Simulation summary

Calculations on Li8PoO6 in R-3 with r²SCAN yield an average volume per atom of 9.6 Å3/atom.
Calculations on BaNbF6 in C2/m with r²SCAN yield a calculated density of 4.70 g/cm^3.
Calculations on Nb4ZnGa in P4/mcc with r²SCAN yield an ε″ (interband, 3 eV) of 16 and an ε″ (interband, 5 eV) of 9.8.
With r²SCAN, we obtain for Sc2Se2S in Immm a band gap pressure coefficient of -57.8 meV/GPa, a computed derivative of the band gap with respect to ln V of 3.10 eV, a computed V(∂Eg^dir/∂V) of 0.06 eV and a bulk modulus of 53.7 GPa.
With r²SCAN, we obtain for NiPt3Cu12 in P4/mmm a CIELAB lightness of 83, a CIELAB a* of 2, a color parameter b* of 3 and a chroma (C*ab) of 4.
Calculations on PdAu2 in C2/m with r²SCAN yield a distance between the nearest palladium and gold atoms of 2.82 Å and a distance between nearest gold atoms of 2.84 Å.
With r²SCAN+U+rVV10, we obtain for NaMnBr2Cl in Cmcm an energy above hull (E_hull) of 20 meV/atom and a calculated density of 3.78 g/cm^3.
Calculations on Bi3InTa4O16 in P1 with r²SCAN yield a conduction-band density-of-states effective mass of 2.8 m_e, a Nc at room temperature of 1.2e+20 per cm³, a gap to the next-higher conduction band of 0.13 eV, a hole eff. mass of 2.8 m_e, a valence-band density-of-states effective mass of 4.4 m_e and a hole effective density of states (Nv) at room temperature of 2.3e+20 per cm³.
Calculations on Ba3MgSn in P21/c with r²SCAN yield a formation energy from the elements of -0.43 eV/atom.
Calculations on Cs6HCl3F2 in C2/m with HSE06 yield a computed Eg of 4.68 eV.
With r²SCAN+U, we obtain for Ti3V2Sb(PO4)6 in R3 a principal EFG component Vzz at the Sb site of -2.82 ×10²¹ V/m², an asymmetry parameter of the electric field gradient at Sb of 0.00, a magnitude of CQ(Sb) of 37.0 MHz and a max. NQR freq. (Sb) of 11.1 MHz.
Calculations on ordered AgGa2.5Al2.5 in C2/m with r²SCAN yield an ε″ (interband, 3 eV) of 9.3 and an ε″ (interband, 5 eV) of 2.2.